Computed values

La3RhIr2Sn3 intermetallic (space group P-62m, No. 189), 193Ir Mössbauer spectrum; r2SCAN meta-GGA; Ir Mössbauer shift δ (w.r.t. Ir metal): 1.07 mm/s